| Compound | Space group | System | Functional | Remark | E$_{form}$ [eV] |
|---|---|---|---|---|---|
| Ti$_2$NbZn | I4/mmm | neutral vacancy on the Ti sublattice, vs. pure elements, 36 atoms/cell | HSE06 hybrid DFT | doubtful: it includes the strain energy of another functional's geometry | 1.90 |